compound  symmetry  case  method  volume [A^3/atom]
CaFO  C2/m  -  DFT-PBEsol  12.9
GeSi3  Cc  -3% [100] uniaxial strain  DFT (r2SCAN)  18.6
As2CuO2Y2Zn  P-4m2  ε_biax = +2.4% in the (110) plane  DFT (LDA)  16.4
HfNTa2  P4/nmm  pressurized to 6 GPa  hybrid DFT (HSE06)  14.8
AgAlMg2Se4  I-42m  ε_biax = +1.6% in the (001) plane  DFT (r2SCAN)  25.7
AsCaNa3Sb2Sr2  Amm2  -  PET-OMat-S (machine-learned potential)  29.9
CoTe5  P2/m  at 3 GPa  hybrid DFT (HSE06)  26.4
Ga2InSbTe6  Cm  -  rVV10  32.4
Al3As3Ga2Sb2  Cm  ε_biax = -0.5% in the (001) plane  DFT-PBEsol  24.9
B4HfSc  P6/mmm  -  hybrid DFT (HSE06)  9.9
MgZnO2  P-6m2  at 4.5 GPa  PET-OMat-S (machine-learned potential)  11.2
SiV  P2_13  -  DFT (r2SCAN)  13.1
Cu2Mg2Sr  I4/mmm  -  optB88-vdW  22.0
F4Nb  I4/mmm  -  vdW-DF2  14.1
NiPt2Zr  P4/mmm  -  hybrid DFT (HSE06)  15.1
Ag2Al2La  I4/mmm  -  DFT (LDA)  20.3